Computed values

Crystal  Symmetry  Theory  Remark  Result  measured
CdInAsS  R3m  PET-MAD-S 1.6+D3(BJ) (machine-learned potential)  -  VRH shear modulus G 19.74 GPa; isotropic Young's modulus in the Voigt–Reuss–Hill (VRH) scheme 53.28 GPa; elastic modulus C11 91.02 GPa; elastic modulus C12 44.89 GPa; elastic modulus C13 40.11 GPa; elastic modulus C33 98.04 GPa  -
ordered Ag₂HgSnSe₃.₅S₀.₅  Pm, No. 6  SevenNet-0 (machine-learned potential)  -  VRH shear modulus G 8.32 GPa; isotropic Young's modulus in the Voigt–Reuss–Hill (VRH) scheme 23.36 GPa; highest phonon frequency at q = 0 for the cell used in the calculation 289.4 cm-1; ΔH_mix relative to Ag₂HgSnSe₄ (Pmn21) and Ag₂HgSnS₄ (Pmn21) 0.270 meV atom⁻¹; Poisson's ratio (Voigt–Reuss–Hill average) 0.403; speed of sound (longitudinal, polycrystalline) 2.927 km s⁻¹  -
ordered Ba₀.₂₅Sr₀.₇₅S  P6₃/mmc, No. 194  MACE-MPA-0 (machine-learned potential)  -  VRH shear modulus G 25.19 GPa; isotropic Young's modulus in the Voigt–Reuss–Hill (VRH) scheme 63.71 GPa; elastic modulus C11 74.14 GPa; elastic modulus C12 32.77 GPa; elastic modulus C13 18.98 GPa; elastic modulus C33 119.9 GPa  -
Sr₃YZn₄  P4/mmm, No. 123  PET-MAD-S 1.6 (machine-learned potential)  -  VRH shear modulus G 22.38 GPa; isotropic Young's modulus in the Voigt–Reuss–Hill (VRH) scheme 54.88 GPa; elastic modulus C11 56.70 GPa; elastic modulus C12 20.82 GPa; elastic modulus C13 21.49 GPa; elastic modulus C33 60.00 GPa  -
AlB₂PAs₂  Imm2, No. 44  PET-OMat-S+D3(BJ) (machine-learned potential)  -  VRH shear modulus G 82.11 GPa; isotropic Young's modulus in the Voigt–Reuss–Hill (VRH) scheme 198.7 GPa; Poisson's ratio (Voigt–Reuss–Hill average) 0.210; empirical-model Hv 12.40 GPa; speed of sound (longitudinal, polycrystalline) 7.408 km s⁻¹; v_t (polycrystal) 4.490 km s⁻¹  -
HfTiSe4  Pc  SevenNet-l3i5+D3(BJ) (machine-learned potential)  -  VRH shear modulus G 28.39 GPa; isotropic Young's modulus in the Voigt–Reuss–Hill (VRH) scheme 75.40 GPa; highest phonon frequency at q = 0 for the cell used in the calculation 263.5 cm-1; ΔH_mix relative to HfSe₂ (Pca21) and TiSe₂ (Pca21) 9.864 meV atom⁻¹; Poisson's ratio (Voigt–Reuss–Hill average) 0.328; speed of sound (longitudinal, polycrystalline) 3.940 km s⁻¹  -
FePd₄Ni₇  P2/m, No. 10  EAM (force field)  -  VRH shear modulus G 48.57 GPa; isotropic Young's modulus in the Voigt–Reuss–Hill (VRH) scheme 131.4 GPa; highest phonon frequency at q = 0 for the cell used in the calculation 268.0 cm-1; ΔH_mix relative to Fe₅Ni₇ (Cmmm) and Pd₅Ni₇ (Cmmm) -7.822 meV atom⁻¹; Poisson's ratio (Voigt–Reuss–Hill average) 0.353; speed of sound (longitudinal, polycrystalline) 4.651 km s⁻¹  -
Cu₄Rh₂Al₉  R3, No. 146  PET-OMat-S (machine-learned potential)  -  VRH shear modulus G 65.34 GPa; isotropic Young's modulus in the Voigt–Reuss–Hill (VRH) scheme 164.5 GPa; highest phonon frequency at q = 0 for the cell used in the calculation 400.7 cm-1; ΔH_mix relative to Cu₂Al₃ (P-3m1) and Rh₂Al₃ (P-3m1) -80.35 meV atom⁻¹; Poisson's ratio (Voigt–Reuss–Hill average) 0.259; speed of sound (longitudinal, polycrystalline) 6.263 km s⁻¹  -
ordered MgSc₂Sn₀.₅Si₁.₅  Amm2, No. 38  PET-OMat-S (machine-learned potential)  -  VRH shear modulus G 50.89 GPa; isotropic Young's modulus in the Voigt–Reuss–Hill (VRH) scheme 126.1 GPa; highest phonon frequency at q = 0 for the cell used in the calculation 397.0 cm-1; ΔH_mix relative to MgSc₂Sn₂ (P4/mbm) and MgSc₂Si₂ (P4/mbm) 24.84 meV atom⁻¹; Poisson's ratio (Voigt–Reuss–Hill average) 0.239; speed of sound (longitudinal, polycrystalline) 6.419 km s⁻¹  -
Pd₅Ag₂Au  Cmmm, No. 65  EAM (force field)  -  VRH shear modulus G 40.60 GPa; isotropic Young's modulus in the Voigt–Reuss–Hill (VRH) scheme 112.7 GPa; highest phonon frequency at q = 0 for the cell used in the calculation 196.5 cm-1; ΔH_mix relative to Pd₅Ag₃ (Cmmm) and Pd₅Au₃ (Cmmm) 1.683 meV atom⁻¹; Poisson's ratio (Voigt–Reuss–Hill average) 0.388; speed of sound (longitudinal, polycrystalline) 4.180 km s⁻¹  -
Ir5Rh4  I4/mmm  PET-MAD-S 1.6 (machine-learned potential)  -  VRH shear modulus G 176.1 GPa; isotropic Young's modulus in the Voigt–Reuss–Hill (VRH) scheme 435.5 GPa; elastic modulus C11 529.4 GPa; elastic modulus C12 118.4 GPa; elastic modulus C13 180.1 GPa; elastic modulus C33 463.2 GPa  -
CuBS₂  P2₁, No. 4  DFT-r2SCAN  -  VRH shear modulus G 29.38 GPa; isotropic Young's modulus in the Voigt–Reuss–Hill (VRH) scheme 76.70 GPa; Poisson's ratio (Voigt–Reuss–Hill average) 0.305; speed of sound (longitudinal, polycrystalline) 5.367 km s⁻¹; v_t (polycrystal) 2.840 km s⁻¹; θ_D from elastic constants 376.8 K  -
Co3CuSn6  P3m1  MACE-MPA-0 (machine-learned potential)  -  VRH shear modulus G 38.02 GPa; isotropic Young's modulus in the Voigt–Reuss–Hill (VRH) scheme 100.2 GPa; highest phonon frequency at q = 0 for the cell used in the calculation 195.9 cm-1; ΔH_mix relative to Cu₂Sn₃ (P63/mmc) and Co₂Sn₃ (P63/mmc) -14.79 meV atom⁻¹; Poisson's ratio (Voigt–Reuss–Hill average) 0.318; speed of sound (longitudinal, polycrystalline) 4.163 km s⁻¹  -
ZnCu₃O₄  Pm-3m, No. 221  SevenNet-l3i5 (machine-learned potential)  -  VRH shear modulus G 48.27 GPa; isotropic Young's modulus in the Voigt–Reuss–Hill (VRH) scheme 132.2 GPa; highest phonon frequency at q = 0 for the cell used in the calculation 458.8 cm-1; Poisson's ratio (Voigt–Reuss–Hill average) 0.369; speed of sound (longitudinal, polycrystalline) 5.809 km s⁻¹; v_t (polycrystal) 2.647 km s⁻¹  -
ordered Sc₀.₁In₀.₃Ga₀.₂Al₀.₄N  C2, No. 5  PET-MAD-S 1.6 (machine-learned potential)  -  VRH shear modulus G 86.92 GPa; isotropic Young's modulus in the Voigt–Reuss–Hill (VRH) scheme 223.9 GPa; highest phonon frequency at q = 0 for the cell used in the calculation 766.8 cm-1; ΔH_mix relative to In₂GaAl₂N₅ (I-4m2) and Sc₂GaAl₂N₅ (I-4m2) 4.941 meV atom⁻¹; Poisson's ratio (Voigt–Reuss–Hill average) 0.288; speed of sound (longitudinal, polycrystalline) 7.499 km s⁻¹  -
Lu₂MoO₆  I-42m, No. 121  DFT-PBEsol  -  VRH shear modulus G 45.98 GPa; isotropic Young's modulus in the Voigt–Reuss–Hill (VRH) scheme 124.5 GPa; elastic modulus C11 177.3 GPa; elastic modulus C12 125.4 GPa; elastic modulus C13 110.4 GPa  -
Ag₃Cu₇  P4/mmm, No. 123  PET-MAD-S 1.6 (machine-learned potential)  -  VRH shear modulus G 29.20 GPa; isotropic Young's modulus in the Voigt–Reuss–Hill (VRH) scheme 80.87 GPa; elastic modulus C11 145.9 GPa; elastic modulus C12 90.56 GPa; elastic modulus C13 115.2 GPa; elastic modulus C33 120.9 GPa  -
MgTl₂SiSe₄  I-42m, No. 121  PET-MAD-S 1.6 (machine-learned potential)  -  VRH shear modulus G 11.11 GPa; isotropic Young's modulus in the Voigt–Reuss–Hill (VRH) scheme 29.39 GPa; elastic modulus C11 44.14 GPa; elastic modulus C12 16.32 GPa; elastic modulus C13 14.48 GPa; elastic modulus C33 75.47 GPa  -
RuInO4  P2/c  MACE-MPA-0 (machine-learned potential)  not the ground state  VRH shear modulus G 50.03 GPa; isotropic Young's modulus in the Voigt–Reuss–Hill (VRH) scheme 133.5 GPa; Poisson's ratio (Voigt–Reuss–Hill average) 0.334; speed of sound (longitudinal, polycrystalline) 5.610 km s⁻¹; v_t (polycrystal) 2.801 km s⁻¹; θ_D from elastic constants 407.0 K  -
BaAu₂Sn  P6₃/mmc, No. 194  PET-OMat-S (machine-learned potential)  -  VRH shear modulus G 15.35 GPa; isotropic Young's modulus in the Voigt–Reuss–Hill (VRH) scheme 41.01 GPa; elastic modulus C11 69.76 GPa; elastic modulus C12 41.22 GPa; elastic modulus C13 27.69 GPa; elastic modulus C33 51.13 GPa  -
CrIr2Rh  Ama2  PET-OMat-S (machine-learned potential)  -  VRH shear modulus G 150.0 GPa; isotropic Young's modulus in the Voigt–Reuss–Hill (VRH) scheme 380.9 GPa; Poisson's ratio (Voigt–Reuss–Hill average) 0.269; speed of sound (longitudinal, polycrystalline) 5.383 km s⁻¹; v_t (polycrystal) 3.025 km s⁻¹; θ_D from elastic constants 419.3 K  -
BaCuBiSe₃  P2₁/m, No. 11  DFT-PBEsol  -  VRH shear modulus G 23.34 GPa; isotropic Young's modulus in the Voigt–Reuss–Hill (VRH) scheme 59.37 GPa; Poisson's ratio (Voigt–Reuss–Hill average) 0.272; speed of sound (longitudinal, polycrystalline) 3.364 km s⁻¹; v_t (polycrystal) 1.884 km s⁻¹  -
Ta₅Mn₄Rh  P4/mmm, No. 123  MACE-MPA-0 (machine-learned potential)  -  VRH shear modulus G 82.87 GPa; isotropic Young's modulus in the Voigt–Reuss–Hill (VRH) scheme 222.2 GPa; elastic modulus C11 378.6 GPa; elastic modulus C12 159.9 GPa; elastic modulus C13 194.4 GPa; elastic modulus C33 260.2 GPa  -
Fe₅Ge₃  Im-3m, No. 229  DFT-PBEsol  -  VRH shear modulus G 94.56 GPa; isotropic Young's modulus in the Voigt–Reuss–Hill (VRH) scheme 249.5 GPa; elastic modulus C11 317.0 GPa; elastic modulus C12 186.5 GPa; elastic modulus C44 121.3 GPa; highest phonon frequency at q = 0 for the cell used in the calculation 311.3 cm-1  -
Ru₃WNi₂Cu₂Al₈  Fmmm, No. 69  PET-OMat-S (machine-learned potential)  -  VRH shear modulus G 62.73 GPa; isotropic Young's modulus in the Voigt–Reuss–Hill (VRH) scheme 166.0 GPa; highest phonon frequency at q = 0 for the cell used in the calculation 358.1 cm-1; Poisson's ratio (Voigt–Reuss–Hill average) 0.323; speed of sound (longitudinal, polycrystalline) 5.727 km s⁻¹; v_t (polycrystal) 2.929 km s⁻¹  -
Zn3Se2S  I-4m2  Stillinger-Weber (force field)  -  VRH shear modulus G 32.29 GPa; isotropic Young's modulus in the Voigt–Reuss–Hill (VRH) scheme 84.89 GPa; elastic modulus C11 115.3 GPa; elastic modulus C12 49.49 GPa; elastic modulus C13 61.00 GPa; elastic modulus C33 113.6 GPa  -
cubic CaGeO3 perovskite  Pm-3m  DFT-HSE06  -  VRH shear modulus G 134.8 GPa; isotropic Young's modulus in the Voigt–Reuss–Hill (VRH) scheme 332.1 GPa; elastic modulus C11 360.8 GPa; elastic modulus C12 128.9 GPa; elastic modulus C44 149.1 GPa; Poisson's ratio (Voigt–Reuss–Hill average) 0.232  CaGeO3 (perovskite, Pnma): shear modulus = 109 GPa (isotropic aggregate value)
ordered Sc₀.₅In₀.₂₅Al₀.₂₅N  P4/mmm, No. 123  MACE-MPA-0+D3(BJ) (machine-learned potential)  -  VRH shear modulus G 133.8 GPa; isotropic Young's modulus in the Voigt–Reuss–Hill (VRH) scheme 331.5 GPa; elastic modulus C11 414.2 GPa; elastic modulus C12 95.66 GPa; elastic modulus C13 127.5 GPa; elastic modulus C33 370.8 GPa  -
V₂MoPd  P4/mmm, No. 123  PET-OMAD-S (machine-learned potential)  -  VRH shear modulus G 72.36 GPa; isotropic Young's modulus in the Voigt–Reuss–Hill (VRH) scheme 194.3 GPa; elastic modulus C11 303.1 GPa; elastic modulus C12 173.9 GPa; elastic modulus C13 145.4 GPa; elastic modulus C33 312.7 GPa  -
HfTiCu  P4/mmm  PET-MAD-S 1.6 (machine-learned potential)  -  VRH shear modulus G 55.12 GPa; isotropic Young's modulus in the Voigt–Reuss–Hill (VRH) scheme 142.4 GPa; elastic modulus C11 177.7 GPa; elastic modulus C12 66.49 GPa; elastic modulus C13 96.57 GPa; elastic modulus C33 148.7 GPa  -
ScBiSe₃  R3m, No. 160  MACE-MPA-0+D3(BJ) (machine-learned potential)  -  VRH shear modulus G 20.92 GPa; isotropic Young's modulus in the Voigt–Reuss–Hill (VRH) scheme 53.70 GPa; elastic modulus C11 81.52 GPa; elastic modulus C12 27.44 GPa; elastic modulus C13 23.77 GPa; elastic modulus C33 62.53 GPa  -
Ga₃BNAs₃  Cm, No. 8  PET-OMat-S (machine-learned potential)  -  VRH shear modulus G 44.51 GPa; isotropic Young's modulus in the Voigt–Reuss–Hill (VRH) scheme 110.9 GPa; Poisson's ratio (Voigt–Reuss–Hill average) 0.246; speed of sound (longitudinal, polycrystalline) 5.032 km s⁻¹; v_t (polycrystal) 2.919 km s⁻¹; θ_D from elastic constants 366.4 K  -